First-principles data

Formula; Space group; Functional; Reflectance (450 nm) [%]; Reflectance (550 nm) [%]; Reflectance (633 nm) [%]; Reflectance (650 nm) [%]
Rh2ScY; #225; r2SCAN; 28; 47; 53; 55
CuPdYZn; #160; r2SCAN; 44; 57; 68; 70
BaCoAl4Si2; P4/mmm; r2SCAN; 51; 52; 50; 50
Ca3Cu2Ga7; #166; r2SCAN; 59; 60; 66; 66
Al2CoSc6; #189; r2SCAN; 45; 46; 49; 50
Pd5Pt2Zr; #55; r2SCAN; 59; 64; 67; 67
Y4PS3; I4/mmm; r2SCAN; 8; 43; 78; 80
RhRuSnY; #216; r2SCAN; 45; 42; 48; 49
BPrPt3; #99; r2SCAN; 56; 57; 63; 62
In3Sn2; #166; r2SCAN; 88; 88; 88; 87
YbTl; Pm-3m; r2SCAN; 64; 60; 62; 62
Ni2SiZn; #123; r2SCAN; 45; 42; 50; 53
MgZrAg2; Fm-3m; r2SCAN; 43; 50; 53; 51
Ag2Pd6S; #225; r2SCAN; 41; 41; 44; 46
Ti5Ta5Mo2; C2/m; r2SCAN; 49; 47; 55; 57
Ni5CuSi3; P63/mcm; r2SCAN; 40; 44; 47; 49
C2NZr3; #15; r2SCAN; 34; 28; 24; 24
AgAu3La4; #25; r2SCAN; 42; 58; 65; 65
Pt2RhTa; #139; r2SCAN; 57; 52; 49; 50
antiperovskite Ho3InN; -; r2SCAN; 48; 56; 56; 56
CaIr8La3; #160; r2SCAN; 57; 68; 69; 69
YSc4O; Cmcm; r2SCAN; 49; 50; 53; 53
Al2GaRhSc3Sn2; #38; r2SCAN; 50; 47; 51; 52
SbSc4SnTe2; #10; r²SCAN+rVV10; 37; 39; 40; 41
IrNiSc; #74; r2SCAN; 62; 64; 65; 64
Ru5Ta4Zr; #123; r2SCAN; 54; 51; 50; 50
CaLaSnZn; #216; r2SCAN; 65; 54; 43; 42
CaLaPd5Si2; #123; r2SCAN; 59; 52; 57; 57
Ga3Ir4NbY2; #115; r2SCAN; 50; 48; 50; 50
La4BiTeS2; Imma; r²SCAN+rVV10; 29; 26; 24; 23
AgIn; #12; r2SCAN; 77; 74; 78; 78
BaCu2Mg; #194; r2SCAN; 48; 64; 65; 65